diamond cubic Si (Fd-3m), In on Si's site next to In on Si's site, charge -1, spin 1/2, about D3d symmetry, nucleus: Si with 3 Si at 2.33 to 2.34 Å and 1 In at 2.51 Å, 2.51 Å from the atom with the most spin, mean of 6 alike by PBEsol on HSE06 geometries (remark: the isotropic part lacks core polarization) -> ²⁹Si a_iso -1.09 MHz, b(²⁹Si) (A∥ = a + 2b) -2.99 MHz